Simulation summary

Al2NiCo4Ru (R-3m, #166) was studied in GGA-PBEsol, where its mean density of states in a window of roughly ±0.2 eV centred on E_F equals 0.853 states/eV per atom, its spin polarisation near the Fermi level equals -43.74 % and its maximum local spin moment equals 1.316 μ_B. Within DFT-LDA, W8Re (I4/mmm) is found to have a mean density of states in a window of roughly ±0.2 eV centred on E_F of 0.594 states/eV per atom. Within vdW-DF-cx, C2H4N2O2 (P21/c, #14) is found to have an average electron effective mass of 1.45 m₀. Within GGA-PBEsol, TiZrHfCo6Si6 (Fmm2, #42) is found to have an E_form of -0.80 eV/atom. Within MACE-MPA-0 (machine-learned potential), CrRh2 (Pnma) is found to have a cell volume per atom of 13.4 Å3/atom. Sr2Al2O5 (P4/mmm) was studied in GGA-PBEsol, where its softest optical mode frequency at q = 0 (negative if unstable) equals 129.7 cm⁻¹, its E_onset (α = 10 μm⁻¹) equals 4.365 eV, its reflectance (589 nm) equals 11.64 %, its real refractive index (589 nm) equals 2.035, its Im(ñ) at 589 nm equals 0.000 and its real refractive index (193 nm) equals 2.314. MnCoPt2Ni2 (P2/m) was studied in PET-OMat-S (machine-learned potential), where its cell volume per atom equals 13.0 Å3/atom. SnHf4S9Se (P3m1, #156) was studied in rev-vdW-DF2, where its directionally averaged hole effective mass (harmonic mean) equals 0.304 m₀. Al5Cu2NiCoRu (Amm2, #38) (-3.6% uniaxial deformation along [001]) was studied in HSE, where its net spin moment equals 0.07 μB per atom. Within GGA-PBEsol, CuRuCaSi2 (I-4m2, #119) ((001) biaxial strain, ε = -1.5%) is found to have a mean density of states in a window of roughly ±0.2 eV centred on E_F of 0.541 states/eV per atom and a mean in-plane stress σ_∥ (positive = tensile) of -2.344 GPa. Within HSE, Hf2SiGeO8 (Pmma) (remark: doubtful: two programs disagree under PBEsol) is found to have a theoretical band gap of 3.54 eV. PtNO2F6 (Cmmm, #65) was studied in r²SCAN+D3(BJ), where its largest O–ligand distance in the first coordination shell equals 1.131 Å. ordered Ba0.5Ca0.5Cu4P2 (C2/m, #12) was studied in r²SCAN-L, where its mean density of states in a window of roughly ±0.4 eV centred on E_F equals 0.355 states/eV per atom. Within MACE-MPA-0 (machine-learned potential), ordered NiGe0.5Si0.5 (P21, #4) is found to have a cell volume per atom of 12.1 Å3/atom. YSc3N2 (P63/mmc, #194) was studied in PET-OMat-S (machine-learned potential), where its cell volume per atom equals 16.9 Å3/atom. PbCu7 (Fm-3m, #225) was studied in r²SCAN-L, where its cell volume per atom equals 13.6 Å3/atom.